Calculated properties

Formula & Space group & System & Theory & Remark & Density of states N(E) averaged over approximately E$_F$ ± 0.2 eV [states/eV per atom] \\
\hline
TaNbAsP & Pmm2, #25 & +0.75% isotropic strain within the (001) plane & DFT (r2SCAN) & doubtful & 0.086 \\
ordered Na$_{0.5}$Li$_{0.5}$O$_2$ & P2/m, #10 & - & PBE+D3(BJ) & doubtful: the average over energy may be far from the value at the Fermi level itself, and can even change the other way & 0.915 \\